Crystal, Case, Method, Remark, "Segregation energy of the most favorable segregation site, with respect to an interstitial site in bulk NiSi (negative for binding) [eV]"
C interstitial solute at the (101) TB in MnP-type NiSi, one solute atom per 1.01 nm², RPBE, not checked against measurements, -1.15